When the (010) surface plane of orthorhombic AgRbH₂Br₄ [I222, orthorhombic] (slab thickness = 12.1 Å) is calculated with PBEsol, the calculated electronic band gap is 3.08 eV.